First-principles data

We ran r2SCAN meta-GGA on hexagonal YAu4Sn [P6/mmm] and found that its DOS at EF is 0.40 per eV per atom.

When monoclinic Ni2RhSe6 [C2/m] is calculated with r2SCAN+rVV10, the DOS at EF is 0.24 per eV per atom.

When monoclinic Ta2Nb5Mo4 [C2/m] is calculated with r2SCAN meta-GGA, the DOS at EF is 0.79 per eV per atom.

We ran r2SCAN meta-GGA on orthorhombic TaNbMo14 [Cmmm] and found that its DOS at EF is 0.48 per eV per atom.

When cubic Y4GaSe3 [Pm-3m] is calculated with r2SCAN meta-GGA, the DOS at EF is 0.27 per eV per atom.

When orthorhombic LaMnAl4 [Pmma] is calculated with r2SCAN meta-GGA, the DOS at EF is 0.28 per eV per atom.

We ran r2SCAN meta-GGA on cubic Sc3Se3S [I4132] and found that its DOS at EF is 0.42 per eV per atom.

When Sr2AuZn2 [Amm2] is calculated with r2SCAN meta-GGA, the DOS at EF is 0.68 per eV per atom.

When tetragonal Cu2Au6Ga [P42/mnm] is calculated with r2SCAN meta-GGA, the DOS at EF is 0.30 per eV per atom.

When triclinic Ni7Al12 [P-1] is calculated with r2SCAN meta-GGA, the DOS at EF is 0.25 per eV per atom.

We ran r2SCAN+rVV10 on 2H-NbSe2 [P63/mmc] and found that its DOS at EF is 0.33 per eV per atom.

We ran r2SCAN meta-GGA on cubic CrFe12Ge3 [Pm-3m] and found that its DOS at EF is 0.86 per eV per atom.